Calculated properties

## Mo2CrRuN4 (P-3m1, No. 164)
PBEsol results
volume: 9.3 Å³ per atom

## BeAg2I4 (101) surface (I-42m, No. 121), 5.6 Å film
HSE06 results
mean nearest-neighbor separation: 2.504 Å
film thickness (nucleus to nucleus): 3.841 Å
minimum distance between any two atoms: 2.377 Å

## tetragonal molybdenum dioxide (110) surface, 6.5 Å film
PBEsol results
DOS within ~0.2 eV of E_F: 0.656 states/eV per atom
spin polarization near E_F: -2.70 %
maximum site-projected spin moment: 0.272 μ_B

## AgNCO (P21/m)
LDA results
calculated maximum gap around the Fermi energy: 1.837 eV
calculated ε(lowest unoccupied) − ε(highest occupied): 1.837 eV